Simulation summary

S at the asymmetric 31° grain boundary (-5 -3 4)/(-3 2 1) in θ-CuAl2 (lowest arrangement found, 3.63 solute atoms per nm²) was studied in GGA-PBEsol (remark: not checked against measurements; the solute changed the boundary's structure; a lower structure may exist), where its segregation energy from its most stable site in bulk CuAl2 (negative if bound) (mean per solute atom) equals -1.10 eV.